Computed values

| compound | symmetry | system | theory | remark | result |
|---|---|---|---|---|---|
| 2 ML of pseudomorphic Ag on Pt(111) | - | - | r2SCAN+rVV10 | the slab's magnetism may be an artefact; the added element's arrangement is assumed | work function Φ 4.68 eV |
| bare, unpassivated (100) TiN | - | N atom (bonded to 2 C and Sn, and to Ti of the surface) of intact adsorbed Sn(NMe2)4, coverage 0.86 per nm² | r2SCAN on r2SCAN+rVV10 geometries | at best metastable, as a reacted form is lower | N Bader charge (ground state) -1.18 e; final-state partial charge on N from Bader analysis, including the charge of the core hole -1.16 e; Bader electrons gained by the adsorbate upon core-hole creation (overestimates the charge transfer) 0.84 |
| silicon | - | Al on a lattice site neighboring Ga on a lattice site, net spin 0 μB at charge 0 and 1 μB at charge -1 | HISS | such values missed their lab check | vertical optical emission energy, conduction band to defect, charge 0 before capture 0.36 eV; vertical absorption energy for exciting an electron from the defect at charge -1 to the conduction band 1.07 eV; vertical optical emission energy, defect to valence band, charge -1 before capture 0.35 eV; vertical hole photoionization energy of the defect in charge state 0 1.05 eV |
| Ti at the coincidence interface of Ir(111) with two sheets of graphene | - | one solute atom per 0.83 nm², matched at 13:16 surface cells, rotated by 13.9°, graphene strained by -0.5% and -0.5% | r2SCAN+rVV10 | not checked against measurements; an idealized interface, with no sites tried inside the graphene | E_seg,min (from a bulk Ir substitutional site, negative if bound) -0.55 eV |
| beta-Si3N4 | P63/m | interstitial Ir, charge 0, spin 1/2, about C1 symmetry, nucleus: Si with 4 N at 1.73 to 1.75 Å, 3.18 Å from the atom with the most spin | DD-PBE0 on HSE06 geometries | - | spin density integrated over the atom's Voronoi cell 0.000 electrons |
| ZrO2, polar orthorhombic Pca21 structure, O sublattice 3.12% vacant with no charge compensation | - | clamped to the polar phase's (111) plane at 0% biaxial strain, in its own lowest orientation, Zr32O62 cell | DFT-LDA | not checked against measurements | short lattice constant of the pseudocubic cell 5.012 angstrom; pseudocubic lattice parameter bpc, with apc ≤ bpc ≤ cpc 5.013 angstrom; long-axis lattice parameter of the pseudocubic cell 5.210 angstrom |
| the reaction Rh(acac)(CO)2* → Rh(CH3C(O)CHC(CH2)O)(CO)2* + H* on Rh(111) precovered with 11.4 Al per nm² | - | 1.57 nm² cell, acac: acetylacetonate | RPBE//rev-vdW-DF2 | the surface itself rearranges; a bond is so stretched that an adsorbate may be little more than its pieces; it may split as it lands; the layer has a lower arrangement that the search missed; the search may have missed a lower arrangement of the layer; further bonds break past the saddle | forward activation barrier from the adsorbed reactant 1.33 eV |
| Al(CH3CH(CH2)CH3)2(ads) + CuCl(ads) → Al(CH3CH(CH2)CH3)2Cl(ads) + Cu(ads) on θ-CuAl2(101) with mixed Al/Cu termination | - | - | r2SCAN+rVV10//rev-vdW-DF2 | the same calculation in rev-vdW-DF2 missed its lab check; the saddle is only one stage's, and another may be higher; DFT didn't follow the whole path | Ea relative to separately adsorbed reactants 0.06 eV |
| orthorhombic palladium monosilicide | Pnma, No. 62 | free-standing 0.57 nm diameter [010] nanowire, 6 atoms per repeat, as Pd3Si3 | RPBE on rescaled r2SCAN geometries | this method missed its lab check on elements' work functions; counted from a Fermi level inside its gap | workfunction ϕ 4.56 eV |
| amorphous indium gallium zinc oxide with an atomic ratio of In:Ga:Zn = 1:1:4 | - | Zn atom (bonded to 4 O; 3.88 Å from the defect) at an O vacancy (charge +2; the missing O was bonded to 4 Zn; nearest metals Zn at 1.9 Å, Zn at 2.0 Å, Zn at 2.2 Å, Zn at 2.5 Å and Zn at 3.4 Å) | HSE06 on r2SCAN geometries | such values missed their lab check; a learned potential made the glass; includes a lasting rearrangement of the glass | ⁶⁷Zn C_Q 31.8 MHz |
| a-Hf2Si2O5N2 | - | one H2 molecule | rev-vdW-DF2 on r2SCAN+rVV10 geometries | not checked against measurements; a learned potential made the glass; in some cells what the saddle joins is unconfirmed, or the barrier is only a lower bound for its path | median Ea for permeation (highest transition state on the easiest route through the glass vs. the free gas, n = 5 cells) 1.08 eV; median diffusion activation energy ED (5 cells, maximum along the most favourable pathway through the glass, measured from the most stable site) 1.10 eV |
| Co monomer on Ta(110) with a quarter of the first-layer atoms replaced by Ti | - | - | transition-state theory on PBEsol | not checked against measurements; functionals disagree on its spin; the added element's arrangement is assumed; the prefactor is assumed, and may be tenfold off | per-path rate constant for adatom exchange with a surface atom at 25 °C 1.6e-06 s⁻¹; per-path rate constant for adatom exchange with a surface atom at 100 °C 0.0067 s⁻¹; per-path rate constant for adatom exchange with a surface atom at 250 °C 93 s⁻¹; per-path rate constant for adatom exchange with a surface atom at 400 °C 18000 s⁻¹ |
| surface reaction SiH2Cl2* → SiHCl2* + H* on silicon-terminated CoSi2(111) precovered with 1.3 iPr-amd/nm² | - | 1.49 nm² cell, iPr-amd: N,N'-diisopropylacetamidinate | RPBE//rev-vdW-DF2 | - | reverse barrier referenced to the products adsorbed separately 1.80 eV; apparent activation barrier, referenced to the gas-phase reactant 1.94 eV |
| bare Mo(110) | - | ordered monolayer of the carboxylic acid C12H22O2 (R-COOH → RCOO* + ½ H2, R = undec-10-enyl), 4.09 molecules per nm², 2 per cell | r2SCAN+rVV10 on rev-vdW-DF2 geometries | this kind of calculation missed its lab check; such changes were mostly too negative; a carboxylate has bent over, and binds through its carbon too | overlayer-induced change in work function ΔW -0.56 eV |
| gas-phase protolysis Pt(CH2CHCH2)2 + CH3C(O)OH → Pt(CH2CHCH2)(CH3C(O)O) + CH3CHCH2 | - | - | PW6B95-D3(BJ)//ωB97X-D3(BJ) | the same calculation in ωB97M-V missed its lab check on transition metals' reaction enthalpies | ΔH of reaction at 298 K -10.3 kJ/mol |
| amorphous indium gallium zinc oxide with an atomic ratio of In:Ga:Zn = 2:1:3 | - | In atom (bonded to 6 O; 3.71 Å from the defect) at an O vacancy (charge +2; the missing O was bonded to 1 In, 1 Ga and 2 Zn; nearest metals Zn at 2.2 Å, Ga at 2.3 Å, Zn at 2.4 Å, In at 2.6 Å and Zn at 3.4 Å) | HSE06 on r2SCAN geometries | such values missed their lab check, which had only other elements; a learned potential made the glass | C_Q (e²qQ/h) of ¹¹⁵In -239 MHz |
| gaseous MoCl5(NiPr2) | - | name: pentachloro(diisopropylamido)molybdenum | PBE0-D3(BJ)//ωB97X-D3(BJ) | not checked against measurements; the ion is at best metastable | AIE (cation rearranges) 8.32 eV |
| Ge(110), with one H on each top Ge atom, after adsorbing 8.8 H per nm² | - | removal of one surface atom as GeH2(g), 1.36 nm² cell | RPBE//r2SCAN+rVV10 | not checked against measurements; a rebuilt layer, which a real surface needn't reach; an upper bound | energy required for removal at the least strongly held site found, any ligands being taken from the surface 1.60 eV |
| InGaZnO4 (amorphous, surface OH: 6.9 nm⁻²) | - | band of the O-H stretch of OH bonded to Ga (one mode per cell) at the reacting site before the step O-H* + O-Si(SiCl3)Cl2* → (O)2Si(SiCl3)Cl* + HCl (earlier: Si2Cl6 binds at O-H and loses Cl as HCl; SiCl3 = trichlorosilyl), 1.2 nm² cell | DFT (PBEsol) | such values missed their lab check in r2SCAN+rVV10; one small patch, and a learned potential made the glass | harmonic frequency ω 3694 1/cm |
| reactant complex of the gas-phase ligand exchange MoO2(acac)2 + Al(CH3)3 → MoO2(acac)(CH3) + Al(acac)(CH3)2 | - | singlet; acac: acetylacetonate | ωB97X-D3(BJ) (ωB97X-V for some structures) | - | S − ΣS(free reactants) at 298 K, 1 bar -184.3 J/(mol K) |
| polar Pca2₁ phase of HfO2 with 3.12 cat.% Mg and compensating vacancies on 1.56% of O sites | - | clamped to the polar phase's (001) plane at +2% biaxial strain, in its own lowest orientation, one quasi-random Hf31MgO63 cell | r2SCAN+rVV10 | - | volume per cation 33.80 Å3; average in-plane normal stress, (σ1 + σ2)/2, tension positive 5.9 GPa |
| transition state for the gas-phase ligand-exchange reaction ReF6 + AlCl3 → ReClF5 + AlCl2F | - | doublet path, step 1 of 2 | ωB97X-D3(BJ) | - | abs(ν_imag) 95 1/cm; Hirshfeld group charge Q of the atoms originating from the first reactant 0.24 e; spin density summed over the first reactant's atoms 0.98 |
| amorphous oxide of Ga and Zn in the atomic ratio 1:1 | - | Zn atom (bonded to 4 O; 3.61 Å from the defect) at an O vacancy (charge 0; the missing O was bonded to 3 Ga; nearest metals Ga at 1.5 Å, Ga at 1.9 Å, Ga at 2.1 Å, Zn at 3.2 Å and Zn at 3.6 Å) | r2SCAN meta-GGA | such values missed their lab check; a learned potential made the glass; includes a lasting rearrangement of the glass; the sign means little, as η is near 1 | ⁶⁷Zn C_Q 9.7 MHz; η (EFG) 0.98 |
| monoclinic HfO2 | P21/c | W on Hf's site next to interstitial H, charge -1, spin 1, about C1 symmetry, nucleus: W with 1 H at 1.64 Å and 7 O at 2.01 to 2.67 Å, part of the defect and with the most spin | r2SCAN on HSE06 geometries | - | spin density integrated over the atom's Voronoi cell 1.427 electrons |